First-principles data

TaRuPt4 (F-43m); PBEsol; density 18.59 g/cm³; mean distance to the nearest neighbour 2.702 Å; lattice constant a 7.240 Å; mean distance from Pt to its 6 nearest neighbours 2.560 Å
CsCuF3(100) surface (I4/mcm), thickness t = 6.5 Å; PBEsol (remark: doubtful); density of states within about 0.2 eV of the Fermi level 0.217 states/eV per atom
Ta2Mo3 (P4/mmm), (110) surface, 9.0 Å film; PBEsol; work function 4.63 eV
LuH2O2Cl (P21/m); r²SCAN+D3(BJ)+SOC; computed band gap 5.36 eV
La2Rh4CuSn3 (P-4m2); HSE06; density of states within about 0.4 eV of the Fermi level 0.461 states/eV per atom
Nb2Cr3Fe (R-3m); vdW-DF-cx; density of states within about 0.4 eV of the Fermi level 1.258 states/eV per atom; spin polarisation near the Fermi level 8.48 %; largest spin moment on one atom 1.323 μB
AlTiSiN(11-20) surface (P63mc), thickness t = 4.2 Å; r2SCAN (remark: doubtful: the cells may differ in a second way, such as a distortion that only some of them made, so their differences needn't come from the stated change); density of states within about 0.2 eV of the Fermi level 0.586 states/eV per atom
ZrW2Cr3N6 (P312); PBEsol; formation energy -0.69 eV/atom
ordered Mg0.4Cd0.4Hg0.2S (Cm); PBEsol; formation energy -0.86 eV/atom
CoGaGe (Pnma), Al substituting for Co, 1 in 8; PBEsol; substitution energy 1.13 eV
YInSnBr6 (P312), (11-20) surface, 7.4 Å film; HSE06; computed smallest direct gap 3.778 eV
Li2CaAg2P2(10-11) surface (R-3m), thickness t = 10.9 Å; HSE12; computed smallest direct gap 1.126 eV